Computed values

According to DFT-HSE06, near-interfacial V_O defect with one N atom added, a-SiO2 on a-InGaZnO4, model #2 (1.3 Å into the amorphous InGaZnO4 from interface 2) (remark: one site in one model; the glass itself may hold the carrier; the passivant doesn't stay bonded at the defect; includes a wider rearrangement of the stack; an unsure charge correction; this method missed its lab check) has a transition level above valence band of amorphous InGaZnO4 (+4/+3) of 0.96 eV. At the DFT-HSE06 level, vacant O site near the boundary between non-crystalline Al2O3 and non-crystalline InGaZnO4 (1.5 Å into the amorphous InGaZnO4 from interface 1) (remark: one site in one model; a metastable level; the glass itself may hold the carrier; the carrier is trapped on other atoms nearby; this method missed its lab check) shows a transition level above valence band of amorphous InGaZnO4 (+1/0) of 2.54 eV.